Simulation summary

Compound, Space group, Functional, Result, experiment
Zr2SnO5, "P21/c, No. 14", r2SCANh, calculated least direct gap 3.34 eV; calculated band gap with spin-orbit coupling 3.16 eV; density 6.15 g/cm³; energy above competing phases 42 meV/atom, -
KSnBr3, "Pnma, No. 62", HSE06, calculated least direct gap 1.85 eV; calculated band gap with spin-orbit coupling 1.65 eV; density 3.66 g/cm³; energy above competing phases -2 meV/atom, -
Ge6Si11, "R-3m, No. 166", HSE06, calculated least direct gap 1.69 eV; calculated band gap with spin-orbit coupling 1.57 eV; density 3.01 g/cm³; energy above competing phases 58 meV/atom, -
Li2PbTeO6, R-3, HSE06, calculated least direct gap 3.45 eV; calculated band gap with spin-orbit coupling 3.40 eV, -
NaZn3GaS5, P212121, HSE06, calculated least direct gap 3.39 eV, -
AgCd2AlS4, "Pmn21, No. 31", HSE06, calculated least direct gap 2.65 eV; calculated band gap with spin-orbit coupling 2.64 eV, -
CsBiWO6, "Pnma, No. 62", HSE06, calculated least direct gap 2.74 eV, -
CsNbO3, "P4mm, No. 99", HSE06, calculated least direct gap 4.06 eV, -
C6H8O2N2S, "P-1, No. 2", HSE06, calculated least direct gap 3.70 eV, -
LiReO4, Cmcm, HSE06, calculated least direct gap 5.78 eV; density 5.02 g/cm³; energy above competing phases 25 meV/atom, LiReO4 (P-1): density 4.81 g/cm³
Ag2Au4Ga3Al3O12, "C2/m, No. 12", HSE06, calculated least direct gap 1.90 eV; calculated band gap with spin-orbit coupling 1.78 eV; density 8.89 g/cm³; energy above competing phases 16 meV/atom, -
FePtP6, "C2/m, No. 12", HSE06, calculated least direct gap 0.58 eV, -
LuY3S6, P21/m, HSE06, calculated least direct gap 1.57 eV; calculated band gap with spin-orbit coupling 1.50 eV, -
In3SbSe3, "Pm, No. 6", HSE06, calculated least direct gap 1.54 eV; calculated band gap with spin-orbit coupling 1.33 eV, -
Lu2Zr5O13, I-4m2, HSE06, calculated least direct gap 4.47 eV, -
Rb2Cu2HfSe4, P42/mcm, HSE06, calculated least direct gap 3.14 eV, -